| compound | space group | case | functional | result | expt. |
|---|---|---|---|---|---|
| zinc-blende gallium nitride | F-43m, cubic | - | PBEsol+D3(BJ) | calculated band gap Eg 1.62 eV | band gap = 3.28 eV (zincblende, 0 K) |
| Ta2NbN3 | - | (10-10)-oriented film, thickness: approx. 14 Å, indexing: ordered cell, substitution: C for outermost N | RPBE | vacuum work function 4.28 eV | - |